{"formula": "orthorhombic LaAsTe (001)/rhombohedral CaCN2 (01-12) interface", "xc": "r2SCAN+rVV10 with HSE06 band edges", "valence offset (film less substrate) [eV]": 2.18, "conduction offset (film less substrate) [eV]": -2.22}
{"formula": "I4/mmm SrO2(001) on F-43m CuCl(100)", "xc": "r2SCAN+rVV10 with HSE06 band edges", "valence offset (film less substrate) [eV]": -0.55, "conduction offset (film less substrate) [eV]": 1.79}
{"formula": "orthorhombic InS (101)/tetragonal HfO2 (101) interface", "xc": "r2SCAN+rVV10 with HSE06 band edges", "valence offset (film less substrate) [eV]": 2.53, "conduction offset (film less substrate) [eV]": -1.89}
{"formula": "hexagonal CdSe (10-10)/orthorhombic FeP2 (010) interface", "xc": "r2SCAN+rVV10 with HSE06 band edges", "valence offset (film less substrate) [eV]": -0.29, "conduction offset (film less substrate) [eV]": -0.45}
{"formula": "rock-salt CdO (100)/ferroelectric orthorhombic ZrO2 (100) interface", "xc": "r2SCAN+rVV10 with HSE06 band edges", "valence offset (film less substrate) [eV]": 0.92, "conduction offset (film less substrate) [eV]": -3.70}
{"formula": "orthorhombic Ca2SiO4 (010)/rhombohedral MgPdF6 (01-12) interface", "xc": "r2SCAN+rVV10 with HSE06 band edges", "valence offset (film less substrate) [eV]": 2.17, "conduction offset (film less substrate) [eV]": 3.87}
{"formula": "orthorhombic CaZrO3 (100)/antiperovskite Na3OCl (110) interface", "xc": "r2SCAN+rVV10 with HSE06 band edges", "valence offset (film less substrate) [eV]": -1.43, "conduction offset (film less substrate) [eV]": 0.54}
{"formula": "tetragonal CdZnTe2 (100) [zincblende (110)]/cubic GaSb (110) interface", "xc": "r2SCAN+rVV10 with HSE06 band edges", "remark": "not checked against measurements", "valence offset (film less substrate) [eV]": -0.74, "conduction offset (film less substrate) [eV]": 0.18}
{"formula": "P4/nmm PbClF(001) on P4mm PbTiO3(100)", "xc": "r2SCAN+rVV10 with HSE06 band edges", "valence offset (film less substrate) [eV]": -2.53}
{"formula": "trigonal BaZnO2 (01-12)/cubic CdSe (100) interface", "xc": "r2SCAN+rVV10 with HSE06 band edges", "valence offset (film less substrate) [eV]": -0.72, "conduction offset (film less substrate) [eV]": 1.87}
{"formula": "rocksaline MgMoN2 (0001)/xenotime TbPO4 (110) interface", "xc": "r2SCAN+rVV10 with HSE06 band edges", "remark": "4f levels left out", "valence offset (film less substrate) [eV]": 6.79, "conduction offset (film less substrate) [eV]": 0.16}
{"formula": "tetragonal CuGaS2 (103)/tetragonal CuAlS2 (103) interface, fit 4", "xc": "r2SCAN+rVV10 with dielectric-dependent hybrid r2SCAN band edges", "remark": "not checked against measurements", "valence offset (film less substrate) [eV]": 0.39, "conduction offset (film less substrate) [eV]": -0.76}
{"formula": "Cc Cu2SiS3(010) on P42/nmc ZrO2(100)", "xc": "r2SCAN+rVV10 with HSE06 band edges", "valence offset (film less substrate) [eV]": 3.56, "conduction offset (film less substrate) [eV]": 0.37}
{"formula": "cubic BeSe (110)/tetragonal CuAlS2 (110) interface", "xc": "r2SCAN+rVV10 with HSE06 band edges", "valence offset (film less substrate) [eV]": -0.13}
{"formula": "cubic BeS (110)/orthorhombic SrZrO3 (001) interface", "xc": "r2SCAN+rVV10 with HSE06 band edges", "valence offset (film less substrate) [eV]": 2.60, "conduction offset (film less substrate) [eV]": 1.37}
{"formula": "P-4m2 InGaP2(100) [zincblende (110)] on I-42d CdSiAs2(110)", "xc": "r2SCAN+rVV10", "remark": "not checked against measurements", "valence offset (film less substrate) [eV]": -0.15, "conduction offset (film less substrate) [eV]": 0.11}
{"formula": "Cmcm KCuO2(110) on R-3m B6P(01-12)", "xc": "r2SCAN+rVV10 with HSE06 band edges", "valence offset (film less substrate) [eV]": -2.06, "conduction offset (film less substrate) [eV]": -2.32}
{"formula": "β-YSF (10-10)/cubic ZnSe (110) interface", "xc": "r2SCAN+rVV10 with HSE06 band edges", "valence offset (film less substrate) [eV]": -0.73, "conduction offset (film less substrate) [eV]": 0.46}
{"formula": "tetragonal AgGaS2 (110)/tetragonal CdSiAs2 (110) interface", "xc": "r2SCAN+rVV10", "remark": "this method missed its lab check", "valence offset (film less substrate) [eV]": -0.63, "conduction offset (film less substrate) [eV]": -0.17}
{"formula": "rhombohedral BaSnF6 (01-12)/cubic TiCoSb (110) interface", "xc": "r2SCAN+rVV10 with HSE06 band edges", "valence offset (film less substrate) [eV]": -5.99, "conduction offset (film less substrate) [eV]": 0.36}
{"formula": "tetragonal SrWO4 (001)/tetragonal NiSi3P4 (100) interface", "xc": "r2SCAN+rVV10 with HSE06 band edges", "valence offset (film less substrate) [eV]": -2.63, "conduction offset (film less substrate) [eV]": 2.41}
{"formula": "tetragonal NbO2 (100)/hexagonal MoTe2 (0001) interface", "xc": "r2SCAN+rVV10 with HSE06 band edges", "valence offset (film less substrate) [eV]": -0.17, "conduction offset (film less substrate) [eV]": 0.14}
{"formula": "monoclinic Cu2SnS3 (010)/perovskite YScO3 (100) interface", "xc": "r2SCAN+rVV10 with HSE06 band edges", "valence offset (film less substrate) [eV]": 3.18, "conduction offset (film less substrate) [eV]": -2.52}
{"formula": "spinel MgSc2S4 (100)/tetragonal TeO2 (100) interface", "xc": "r2SCAN+rVV10 with HSE06 band edges", "valence offset (film less substrate) [eV]": 0.48, "conduction offset (film less substrate) [eV]": -1.03}